When Ba4Mo9S22 (P-1) is calculated with r2SCAN+rVV10, the volume is 21 Å³ per atom.

We ran r2SCAN+U on orthorhombic Sr$_{2}$CoCrO$_{5}$ (Ima2) and found that its calculated E$_{g}$^dir is 1.01 eV.

We ran r2SCAN meta-GGA on rhombohedral YAlF$_{6}$ (R$\bar{3}$) and found that its volume is 15 Å³ per atom.

When RbPt2Al2 (I4/mmm) is calculated with r2SCAN meta-GGA, the net magnetic moment μ is 0.0 μB/atom.

We ran r2SCAN+rVV10 on trigonal Lu$_{2}$NCl$_{2}$ (P$\bar{3}$m1) and found that its E$_{f}$ is -2.3 eV/atom.

We ran r2SCAN meta-GGA on hexagonal Hf$_{3}$Ni$_{2}$OsAl$_{3}$ (P$\bar{6}$2m) (no spin) and found that its volume is 16 Å³ per atom.

When monoclinic Fe$_{3}$F$_{8}$ (C2/m) is calculated with r2SCAN+U+rVV10, the net magnetic moment μ is 0.5 μB/atom.

When trigonal sodium scandium tetrafluoride (NaScF$_{4}$) (P3) is calculated with r2SCAN meta-GGA, the mass per unit volume is 3.79 g/cc and the cohesive energy is 5.25 eV/atom.

We ran r2SCAN meta-GGA on hexagonal Mg$_{2}$Pd$_{3}$Zn$_{2}$Pb (P6$_{3}$/mmc) and found that its volume is 17 Å³ per atom.

When tetragonal Ra$_{2}$AcTaO$_{6}$ (I4/m) is calculated with r2SCANh, the volume is 17 Å³ per atom.

We ran r2SCAN+rVV10 on monoclinic (H$_{3}$O)UO$_{2}$(PO$_{4}$) (Pc) and found that its volume is 13 Å³ per atom.

When α-zirconium nitride iodide is calculated with vdW-DF3-opt2, the mass per unit volume is 5.34 g/cc and the energy relative to competing phases is -116 meV/atom. Experimentally, it has a density of 5.31 g/cm³ (FeOCl type, X-ray density, X-ray powder diffraction).